Computed values

Within r2SCAN+rVV10, BCl$_3$ adsorbed on OH-terminated amorphous SiO$_2$ (4.1 OH nm⁻²) (molecularly adsorbed at 0.69 per nm²) (remark: one small patch, and a learned potential made the glass; the surface is metastable, as it has a lower form) is found to have a total Bader charge summed over the adsorbate atoms, net of nuclear charge of 0.01 e and a vacuum level shift ΔE$_{vac}$ due to adsorption of 0.62 eV.
Within rev-vdW-DF2, CH2C(C)C(C)CO adsorbed on Ru(0001) is found to have a q$_{Bader}$(ads) of -1.23 e, a ΔWF on adsorption, 1.02 nm² per adsorbate of -0.09 eV and an ω$_{max}$ of the adsorbate (harmonic) of 3118 cm-1.
Within r2SCAN+rVV10, AlMe2(OiPr) adsorbed on Mo(110), with half a layer of O in threefold hollows (2×1) (molecularly adsorbed at 0.89 per nm²) (remark: at best metastable, as a reacted form is lower in r2SCAN+rVV10) is found to have a total Bader charge summed over the adsorbate atoms, net of nuclear charge of 0.18 e and a ΔΦ of -0.59 eV.
SiMe3(NHSiMe3) adsorbed on Ir(111), with a quarter layer of O in fcc hollows (2×2) (coverage 0.98 per nm², intact) was studied in r2SCAN+rVV10, where its total Bader charge summed over the adsorbate atoms, net of nuclear charge equals 0.18 e and its ΔΦ equals -0.87 eV.
Within rev-vdW-DF2, RhO(CH2CHCHCH2) adsorbed on Rh(211) is found to have a q$_{Bader}$(ads) of -0.70 e, a ΔWF on adsorption, 1.07 nm² per adsorbate of -0.42 eV and an ω$_{max}$ of the adsorbate (harmonic) of 3043 cm-1.